With PET-OMat-S (machine-learned potential), we obtain for Pt2S2SeTe (space group Cm) (-1% uniaxial strain along [100]) (remark: doubtful: it relaxed to a cell whose proportions differ from the given one's by over 8%) a strain energy of 0.113 meV per atom and an axial stress under uniaxial loading (tensile positive) of -0.191 GPa.
With rev-vdW-DF2, we obtain for boron nitride (BN) (space group Fmm2, orthorhombic) (-1% axial strain in the [001] direction) a strain energy of 2.454 meV per atom and an axial stress under uniaxial loading (tensile positive) of -8.535 GPa.
Calculations on WMoO6 (space group P4mm, tetragonal) with r2SCAN meta-GGA (remark: without LO-TO splitting) yield an ω_max(Γ) of 1029 cm^-1.
Calculations on Ni8As6BiSb (space group Fmm2, orthorhombic) (+3% axial strain in the [001] direction) with DFT-LDA yield a calculated energy band gap of 0.00 eV.
With MACE-MPA-0 (machine-learned potential), we obtain for Ba2BiNbO6 (space group Amm2) (at 7.5 GPa) an average volume per atom of 15.8 A^3/atom.
In experiments on HfO2 (phase not stated), the formation enthalpy is -1113.7 kJ/mol. Calculations on rutile hafnium(IV) oxide (space group P42/mnm, tetragonal) with revPBE (remark: doubtful: it includes the strain energy of another functional's geometry) yield an E_form of -3.32 eV atom⁻¹.
With optB88-vdW, we obtain for Ta3SbO10 (space group Pmm2) an effective mass of electrons of 0.61 m₀.
Calculations on Cs3Mn2VO8 (space group P-3m1, trigonal) with r2SCAN meta-GGA yield a magnetic moment per atom of 0.43 μB/atom.
As measured, TiB2 (C32, P6/mmm) at ambient pressure has a = 3.024 Å. As measured, TiB2 (hexagonal, hP3, P6/mmm) at ambient pressure has a density of 4.5 g/cm³. Calculations on hexagonal titanium diboride (at 12 GPa) with GGA-PBEsol yield a length of lattice vector a of 2.981 Å, a c of 3.130 Å, a theoretical density of 4.789 g/cm3, an average nearest-neighbor distance of 1.923 Å, a shortest B–neighbor distance in the first coordination shell of 1.721 Å and a longest B bond length in the first coordination shell of 1.721 Å.
With r2SCAN+D3(BJ)-ATM, we obtain for YScSi2O7 (space group C2, monoclinic) (biaxial ε_∥ = +1.2%, (001) plane) (remark: doubtful) a hole effective mass (harmonic mean over directions) of 2.222 m₀.
Calculations on CsPdCl3 (space group P63/mmc, hexagonal) with GGA-PBE yield an average volume per atom of 28.7 A^3/atom.
Calculations on AgSbSSe (space group R3m, rhombohedral) with DFT-LDA yield a calculated energy band gap of 0.58 eV.
Calculations on Sc2In2AlN5 (space group R3m, rhombohedral) (biaxial ε_∥ = +1.2%, (0001) plane) with GGA-PBEsol yield a strain energy of 4.498 meV per atom and a mean biaxial stress (tension positive) of 5.366 GPa.
With SevenNet-0 (machine-learned potential), we obtain for Sb (space group Fm-3m) a single-crystal elastic constant C11 of 46.73 GPa, a single-crystal elastic constant C12 of 54.91 GPa and a single-crystal elastic constant C44 of 5.05 GPa.
Calculations on GaB2N2P (space group P3m1, trigonal) (at 8 GPa) with HSE06@PBE yield a calculated energy band gap of 1.47 eV.
Calculations on TiTaSi2 (space group Pmm2, orthorhombic) with MACE-MPA-0 (machine-learned potential) yield a minimum optical phonon frequency ω_min at the Γ point (imaginary modes negative) of 44.77 cm^-1.